## MnIn(BO3)2 (P-1)
HSE06 results
calculated band gap Eg: 3.15 eV

## Rh2PdPt (P4mm)
r²SCAN results
net magnetization: 0.00 μB per atom

## Pb2HgO2(SO4) (P-1)
r²SCAN+rVV10 results
electron effective mass at 18° from [01−1]: 0.61 m₀
electron effective mass at 12° from [1−1−1]: 0.65 m₀
electron effective mass at 17° from [110]: 1.2 m₀

## C7H5ClO3 (P2_1/c)
r²SCAN+rVV10 results
n(Cl 3p) per atom summed over filled states: 5.1
Cl 3p-band center vs. VBM (occupied states): -3.30 eV

## YSc5Ga3 (P6_3/mcm)
r²SCAN results
maximum ρλ over the transport axes: 27.0 ×10⁻¹⁶ Ω m²
spin polarization of the current: 38 %

## ScZr3F15 (R-3c)
r²SCAN results
minimum Sc–F interatomic distance: 2.03 Å
minimum Zr–F interatomic distance: 2.08 Å

## BaSr2WO6 (P2_1/c)
r²SCAN results
band gap pressure coefficient: 11.5 meV/GPa
calculated ∂Eg/∂(ln V): -1.14 eV
calculated logarithmic volume derivative of the minimum direct bandgap: -2.24 eV
bulk modulus of elasticity: 99.3 GPa

## CrMoO4F (P4/nmm)
r²SCAN+U results
minimum Mo–O interatomic distance: 1.76 Å
minimum Cr–O interatomic distance: 1.95 Å
minimum Cr–F interatomic distance: 1.97 Å

## AlCr4Te8 (F-43m)
r²SCAN+rVV10 results
remark: metallic, and in good metals electrons carry most of the heat
B/G ratio: 2.89
vl: 3.30 km/s
transverse elastic wave velocity vt: 1.60 km/s
average sound velocity: 1.80 km/s
θD: 178 K
minimum lattice thermal conductivity κ_min: 0.40 W/m·K

## V2WRu5 (Pbam)
r²SCAN results
minimum W–Ru interatomic distance: 2.47 Å
minimum V–Ru interatomic distance: 2.49 Å

## CoRhPt2 (Cmmm)
r²SCAN results
reflectance at a wavelength of 450 nm: 69 %
reflectance at a wavelength of 550 nm: 73 %
reflectance at a wavelength of 633 nm: 75 %
reflectance at a wavelength of 650 nm: 75 %

## ZnCoFe4O8 (F-43m)
r²SCAN+U results
hole effective density of states (Nv) at 300 K: 3.6e+20 per cm³
energy separation to the next valence band of the same spin: 0.00 eV
absolute VBM↑–VBM↓ separation: 0.80 eV